Computed values

Sn2SeTe, sheet by DFT (r2SCAN) => CBM depth below vacuum 3.34 eV
Sb5P, atomically thin sheet by DFT (r2SCAN) (remark: doubtful: it relaxed to a cell whose proportions differ from the given one's by over 8%) => CBM depth below vacuum 3.71 eV
Ge2Bi2Te5, sheet by TASK => CBM depth below vacuum 3.83 eV
InSiTe3, atomically thin sheet by TASK => CBM depth below vacuum 4.00 eV
GeSc2Se4, atomically thin sheet by DFT (r2SCAN) (remark: doubtful) => CBM depth below vacuum 4.95 eV
Sb2SeS2, atomically thin sheet, ε_biax = +1.5% in plane by HSE06@PBE => CBM depth below vacuum 4.14 eV
Hf3TiSe8, atomically thin sheet by rVV10 => CBM depth below vacuum 5.34 eV
B2NSb, atomically thin sheet, ε_biax = +1.5% in plane by LAK => CBM depth below vacuum 4.23 eV
CoI2, atomically thin sheet, at the lattice parameters of CdI2 by hybrid DFT (HSE06) => CBM depth below vacuum 3.96 eV
BiSb3SeTe5, atomically thin sheet, +4% in-plane uniaxial strain perpendicular to the shortest lattice vector, other dimensions fixed by HSE06@PBE (remark: doubtful) => CBM depth below vacuum 4.37 eV
CdBr2, sheet, +2% uniaxial strain in its plane, at right angles to a shortest lattice vector by DFT (LDA) => CBM depth below vacuum 4.17 eV
WMoO6, atomically thin sheet, ε_biax = +2% in plane by DFT (r2SCAN) (remark: doubtful) => CBM depth below vacuum 7.37 eV
Pt3S2Te2Se2, atomically thin sheet, ε_biax = -1% in plane by DFT-PBEsol => CBM depth below vacuum 4.41 eV
CuCl2, sheet, +1.2% uniaxial strain in its plane, at right angles to a shortest lattice vector by DFT-PBEsol => CBM depth below vacuum 6.35 eV
WMoS3Se, atomically thin sheet, in-plane uniaxial ε = -1%, ⊥ shortest lattice translation by DFT (r2SCAN) (remark: doubtful) => CBM depth below vacuum 4.33 eV
Zr2SSe3, atomically thin sheet by HSE06@PBE => CBM depth below vacuum 4.71 eV
Hg6TeS3Se2, sheet, +1.6% biaxial strain in its plane by SCAN (remark: doubtful) => CBM depth below vacuum 5.03 eV
C3NH5Br, sheet by SCAN => CBM depth below vacuum 2.54 eV
B2NP, atomically thin sheet by DFT (r2SCAN) => CBM depth below vacuum 3.58 eV
BiOI, sheet by SCAN => CBM depth below vacuum 4.80 eV
WMoS3Te, sheet by DFT-PBEsol (remark: doubtful) => CBM depth below vacuum 4.48 eV
InSe, sheet, +1.6% uniaxial strain along a shortest lattice vector, other dimensions held by PBEsol+D3(BJ) => CBM depth below vacuum 4.28 eV
Sb4S3Se3, atomically thin sheet by SCAN (remark: doubtful) => CBM depth below vacuum 4.45 eV
SnInBiTe4, atomically thin sheet by vdW-DF-cx (remark: doubtful) => CBM depth below vacuum 4.95 eV
MoSeTe, atomically thin sheet by DFT-PBEsol (remark: doubtful) => CBM depth below vacuum 3.44 eV
Ge2SeTe, atomically thin sheet, uniaxially strained by +1.5% along a shortest lattice vector by HSE12s (remark: doubtful) => CBM depth below vacuum 3.56 eV
BiSbTe3, atomically thin sheet by HSEsol => CBM depth below vacuum 4.31 eV
NbSe2Cl2, atomically thin sheet, in-plane uniaxial ε = +1%, ⊥ shortest lattice translation by HSE12 => CBM depth below vacuum 3.67 eV
ZnBr2, atomically thin sheet by DFT-PBEsol => CBM depth below vacuum 3.47 eV
Sn2S3Se, atomically thin sheet by r²SCAN-L => CBM depth below vacuum 5.09 eV
SnMgSSe, sheet, +1.5% biaxial strain in its plane by WC (remark: doubtful) => CBM depth below vacuum 4.45 eV
Mo2S3Te, atomically thin sheet by DFT (LDA) (remark: doubtful) => CBM depth below vacuum 4.74 eV